DFT results

3C-SiC (F-43m, #216), manganese substituting for silicon (Mn_Si), 3C polytype, charge -2, spin 5/2, about Td symmetry, nucleus: C with 4 Si at 1.88 to 1.89 Å, 5.66 Å from the atom with the most spin, mean of 4 alike by DFT-HSE06 → principal ¹³C hyperfine value (smallest in size) 0.35 MHz, principal ¹³C hyperfine value (middle in size) 0.35 MHz, principal ¹³C hyperfine value (largest in size) 0.61 MHz, core-polarization part of the isotropic ¹³C hyperfine coupling 0.01 MHz
cubic C (Fd-3m, #227), substitutional tungsten atom (W_C), charge -1, spin 1/2, about D2d symmetry, nucleus: C with 4 C at 1.54 to 1.56 Å, 2.96 Å from the atom with the most spin, mean of 4 alike by DFT-HSE06 → principal ¹³C hyperfine value (smallest in size) 1.85 MHz, principal ¹³C hyperfine value (middle in size) 2.00 MHz, principal ¹³C hyperfine value (largest in size) 4.10 MHz, core-polarization part of the isotropic ¹³C hyperfine coupling 0.22 MHz
sapphire (Al2O3), carbon–calcium complex (C_O–Ca_Al), charge -1, spin 1, about C1 symmetry, nucleus: C with 3 Al at 1.91 to 2.08 Å and 1 Ca at 2.34 Å, part of the defect and with the most spin by DFT-HSE06 → principal ¹³C hyperfine value (smallest in size) -45.9 MHz, principal ¹³C hyperfine value (middle in size) 55.9 MHz, principal ¹³C hyperfine value (largest in size) 65.8 MHz, core-polarization part of the isotropic ¹³C hyperfine coupling -79.8 MHz
monoclinic HfO2, carbon–magnesium complex (C_O–Mg_Hf), charge +1, spin 1/2, on the O site with 3 Hf at a mean 2.08 Å, about C1 symmetry, nucleus: C with 2 O at 1.41 to 1.43 Å, 1 Mg at 2.16 Å and 2 Hf at 2.40 to 2.66 Å, part of the defect and with the most spin by DFT-HSE06 → principal ¹³C hyperfine value (smallest in size) 18.2 MHz, principal ¹³C hyperfine value (middle in size) 21.2 MHz, principal ¹³C hyperfine value (largest in size) 224 MHz, core-polarization part of the isotropic ¹³C hyperfine coupling -76.3 MHz